{"compound": "monoclinic HfO₂", "system": "Ir interstitial, total magnetization (μB): 1 for q = 0, 0 for q = -1, metastable minimum for q = -1", "method": "DD-r2SCAN", "remark": "one charge is never the lowest (negative U)", "mass-weighted displacement ΔQ between the charge states (0/-1) [amu^½ Å]": 3.76, "largest displacement of an atom between the charge states (0/-1) [Å]": 0.29}
{"compound": "cluster of 4 molybdenum atoms on the (0001) face of α-Al₂O₃ fluorinated with 15.3 bridging fluorine atoms per square nanometer", "system": "best structure from the search, no reaction with the substrate", "method": "r2SCAN+rVV10", "remark": "this method missed its lab check", "binding energy per atom against isolated adatoms (positive if bound) [eV]": 1.87, "energy to detach one atom as an isolated adatom [eV]": 3.35, "energy per atom relative to the bulk metal [eV]": 3.97, "binding energy per atom against free atoms (positive if bound) [eV]": 2.01, "energy to split into adsorbed clusters of 2 and 2 atoms [eV]": 2.36}
{"compound": "ZnGaInO₄", "space_group": "P2/m", "system": "O self-interstitial, cation-ordered structure, total magnetic moment 1 μB for q = +1 and 0 μB for q = 0", "method": "r2SCAN", "remark": "one charge would lose its carrier to a band", "mass-weighted displacement ΔQ between the charge states (+1/0) [amu^½ Å]": 2.64, "largest displacement of an atom between the charge states (+1/0) [Å]": 0.12}
{"compound": "reaction SiH3Cl* → SiH2Cl* + H* on Si-terminated CoSi2(111) precovered with 5.4 SiCl per nm²", "system": "lateral cell area: 1.12 nm²", "method": "optB88-vdW//rev-vdW-DF2", "remark": "not checked against measurements", "reaction energy (each species adsorbed separately) [eV]": -0.39}